{"formula": "Cd3Ga3SbSi2O14", "sg": "P321", "case": "(10-11) surface", "xc": "DFT (PBEsol)", "remark": "may be polar", "E_surf [J m⁻²]": 1.1}
{"formula": "tantalum monoboride", "sg": "Cmcm, orthorhombic", "case": "(111) slab", "xc": "DFT (PBEsol)", "work function Φ [eV]": 4.4, "observed": "TaB (Cmcm): work function = 2.89 eV"}
{"formula": "LaV₃O₉", "sg": "P6₃/m, hexagonal", "xc": "r2SCAN meta-GGA", "shear modulus G [GPa]": 13, "Young modulus [GPa]": 33}
{"formula": "molybdenum boron carbide", "sg": "Cmcm, orthorhombic", "xc": "DFT (PBEsol)", "bulk modulus [GPa]": 339}
{"formula": "Li₄Cu₂AlSn₂BS₁₀", "sg": "P222₁, orthorhombic", "case": "(310) slab", "xc": "r2SCAN meta-GGA", "E_surf [J m⁻²]": 0.5}
{"formula": "Mn₂ZnAl", "sg": "P4/mmm, tetragonal", "case": "(102) slab, slab: large", "xc": "RPBE", "RPBE-calculated hydrogen adsorption energy ΔE_H* [eV]": -0.47, "RPBE-calculated nitrogen adsorption energy ΔE_N* [eV]": -0.56, "difference in energy of adsorption (H minus N) at the GGA-RPBE level [eV]": 0.09}
{"formula": "Ti₃Pd₅In", "sg": "P4/mmm, tetragonal", "xc": "r2SCAN meta-GGA", "volume per atom [A^3/atom]": 16}
{"formula": "Bi₃Al₅O₁₂", "sg": "Ia-3d, cubic", "xc": "HSE06 hybrid DFT", "total magnetic moment per atom [μ_B/atom]": 0.0}
{"formula": "In₂₇As₂₆I", "sg": "F-43m, cubic", "xc": "DFT (PBEsol)", "volume per atom [A^3/atom]": 29}
{"formula": "MnSnTe₂", "sg": "R-3m, rhombohedral", "xc": "r²SCAN+rVV10", "crystallographic density Dx [g/cm3]": 6.34, "cohesive energy of the solid [eV/atom]": 3.36, "D(EF) [per eV per atom]": 0.042}
{"formula": "Ge₁₂Si₁₂O₄₇Te", "sg": "P1, triclinic", "xc": "HSE06 hybrid DFT", "calculated band gap in the presence of spin-orbit coupling [eV]": 3.58}
{"formula": "Hf₂GeTeS₄", "sg": "P3m1, trigonal", "xc": "HSE06 hybrid DFT", "formation energy per atom [eV/atom]": -1.3}
{"formula": "Mn₁₅Si₁₇O₄₈", "sg": "P1, triclinic", "xc": "r²SCAN+U", "bulk modulus [GPa]": 90}
{"formula": "Sc₄TaC₄", "sg": "C2/m, monoclinic", "xc": "DFT (PBEsol)", "bulk modulus [GPa]": 159}
{"formula": "LaWO₄Cl", "sg": "P2₁/c, monoclinic", "xc": "r2SCAN meta-GGA", "calculated lowest direct bandgap [eV]": 2.69}
{"formula": "Y₄Ag₃F₁₈", "sg": "I-43m, cubic", "xc": "HSE06 hybrid DFT", "calculated lowest direct bandgap [eV]": 2.42}